Simulation summary

formula  symmetry  system  functional  remark  result
beta-silicon nitride  -  Ir(i), net spin 2 μB at charge +1 and 1 μB at charge 0  DD-r2SCAN  from an extrapolated curve; such barriers missed their lab check, and real ones can be far lower  classical hole trapping barrier from configuration-coordinate potential energy curves, defect charge 0 before capture 1.32 eV
diamond cubic silicon  -  As(Si)–C(Si) center, net spin 1 μB at charge 0 and 0 μB at charge -1  HISS  the pair isn't bound at some charges; such barriers missed their lab check, and real ones can be far lower  E_b,n (classical, CC diagram, q = 0 before capture) 0.01 eV; Marcus barrier for electron capture in charge state 0 0.01 eV; hole capture barrier from Marcus theory (initial charge state -1) 1.56 eV
baddeleyite-type hafnium oxide  -  B(i), net spin 1 μB at charge +2 and 0 μB at charge +1, in a metastable form at charge +1  r2SCAN  one charge is never the lowest (negative U); such barriers missed their lab check, and real ones can be far lower  E_b,n (classical, CC diagram, q = +2 before capture) 0.04 eV; Marcus barrier for electron capture in charge state +2 0.01 eV
beta-gallium oxide  C2/m  W(Ga), on the Ga site with 6 O neighbours at a mean 2.00 Å, net spin 1 μB at charge +2 and 2 μB at charge +1  HISS  the carrier changes its orbital on the way; the host also self-traps holes; from an extrapolated curve; such barriers missed their lab check, and real ones can be far lower  classical hole trapping barrier from configuration-coordinate potential energy curves, defect charge +1 before capture 1.37 eV
4H-silicon carbide  -  Cl(C)–V(C) center, on the hexagonal site of C and the hexagonal site of C, net spin 1 μB at charge 0 and 0 μB at charge -1  HISS  such barriers missed their lab check, and real ones can be far lower  E_b,n (classical, CC diagram, q = 0 before capture) 0.00 eV; Marcus barrier for electron capture in charge state 0 0.01 eV
monoclinic IGZO (InGaZnO4)  P2/m  Os(Ga), with its cations ordered, net spin 1 μB at charge +2 and 0 μB at charge +1  HISS  the spin is unsure; from an extrapolated curve; such barriers missed their lab check, and real ones can be far lower  classical hole trapping barrier from configuration-coordinate potential energy curves, defect charge +1 before capture 0.49 eV
bixbyite indium oxide  Ia-3  V(In), on the In site with 6 O neighbours at a mean 2.18 Å, net spin 1 μB at charge -2 and 0 μB at charge -3, in a metastable form at charge -2  DD-r2SCAN  one charge is never the lowest (negative U); such barriers missed their lab check, and real ones can be far lower  E_b,n (classical, CC diagram, q = -2 before capture) 0.00 eV; Marcus barrier for electron capture in charge state -2 0.00 eV
monoclinic zirconia  P2_1/c  In(Zr), net spin 2 μB at charge +1 and 1 μB at charge 0  HISS  the same atoms are lower as another defect; the carrier changes its orbital on the way; the host also self-traps holes; from an extrapolated curve; such barriers missed their lab check, and real ones can be far lower  classical hole trapping barrier from configuration-coordinate potential energy curves, defect charge 0 before capture 0.03 eV